Calculated properties

Crystal  Symmetry  System  Theory  Calculated E$_{g}$ [eV]
ZnCd$_{4}$S$_{4}$Te  R3m  -  HSE06  0.56
Ir$_{6}$Nb$_{7}$(10$\bar{1}$1) slab  R$\bar{3}$m  13.4 Å film  LDA  0.00